With HSE06@PBE, we obtain for monoclinic Li2 Nb1 O6 Ta1 in No. 5 (ε_biax = +2% in the (100) plane) a theoretical smallest valence-to-conduction band gap at the same k-point of 5.949 eV.
Calculations on orthorhombic Al1 B1 N2 in No. 38 with HSE yield a theoretical smallest valence-to-conduction band gap at the same k-point of 4.346 eV.
Calculations on tetragonal Mo1 O6 W1 in No. 99 (ε_biax = -2.4% in the (001) plane) with HSE06@PBE yield a theoretical smallest valence-to-conduction band gap at the same k-point of 1.792 eV.
With GGA-PBEsol, we obtain for In2AlGaN4 in P3m1 (+0.8% uniaxial strain along [11-20]) a theoretical smallest valence-to-conduction band gap at the same k-point of 0.586 eV.